Within r²SCAN, BaCoO<sub>5</sub>Ru (C2/c) (remark: doubtful) is found to have a shortest distance between two atoms of 1.846 Å. FeCoPt6Cu8 (P-1) was studied in EAM (force field), where its transverse speed of sound in a polycrystal equals 1.775 km/s and its elastic Debye temperature equals 257.7 K. Al2B4SbPAs4 (Cm) was studied in PET-OMAD-S (machine-learned potential), where its longitudinal speed of sound in a polycrystal equals 6.299 km/s, its transverse speed of sound in a polycrystal equals 3.644 km/s and its elastic Debye temperature equals 471.8 K. Within HSE, Cl substituting for S in CdZn3S2Te2 (P-4m2) (1 in 8) (remark: doubtful: it includes the strain energy of another functional's geometry) is found to have a substitution energy of 1.50 eV. The (100) face of Al<sub>2</sub>GaPSb<sub>2</sub> (Imm2) (6.3 Å thin film) was studied in HSE, where its mean distance to the nearest neighbour equals 2.455 Å, its distance between the film's outermost nuclei equals 4.798 Å and its shortest distance between two atoms equals 2.318 Å. The point defect Re<sub>Zn</sub> in spinel zinc gallate (1/4 substitution) was studied in PET-OMat-S (machine-learned potential), where its substitution energy equals 6.16 eV. Within r2SCAN+SOC, the point defect Ti<sub>Hf</sub> (next to 6 N) in CHf<sub>2</sub>N<sub>2</sub>V (P3m1) (1/8 substitution) (remark: doubtful: the cells may differ in a second way, such as a distortion that only some of them made, so their differences needn't come from the stated change) is found to have a density of states within about 0.4 eV of the Fermi level of 0.345 states/eV per atom. Within DFT-LDA, the neutral point defect v<sub>Se</sub> (next to 1 Cd and 3 Hg) in CdHgSSe (Cm) (32-atom cell, chemical potentials of the pure elements) (remark: doubtful: it includes the strain energy of another functional's geometry) is found to have a defect formation energy of 2.26 eV. The neutral point defect He<sub>i</sub> in Cl<sub>6</sub>Cu<sub>2</sub>InTl (R-3) (40-atom simulation cell) was studied in GGA-PBEsol, where its largest shift of a host atom equals 0.432 Å. The neutral point defect v<sub>S</sub> (site 1 of 5) in a sheet of Mo<sub>3</sub>S<sub>10</sub>Ta<sub>2</sub> (30-atom simulation cell) was studied in r2SCAN+D3(BJ)-ATM, where its calculated widest gap near the Fermi level equals 0.413 eV and its calculated gap between filled and empty levels equals 0.000 eV. The point defect C<sub>B</sub> in B<sub>2</sub>Nb<sub>2</sub>Ru (P4/mnc) (1/16 substitution) was studied in HSE, where its density of states within about 0.4 eV of the Fermi level equals 0.410 states/eV per atom. Within PET-OMAD-S (machine-learned potential), the (010) face of Ir<sub>2</sub>Sn<sub>3</sub> (C2/c) (9.0 Å thin film) is found to have a surface energy of 1.15 J/m².